Computed values

According to HISS, Y on Hf's site near the interface of monoclinic HfO2(001) on amorphous SiO2 (0.9 Å into the monoclinic HfO2 from interface 2, at a site bonded to 7 O) (remark: one site in one model; shallow levels aren't counted) has a favored charge state at E_F = E_V of monoclinic HfO2 of 1 e and a most stable charge state with the Fermi level at the conduction-band minimum of monoclinic HfO2 of -1 e.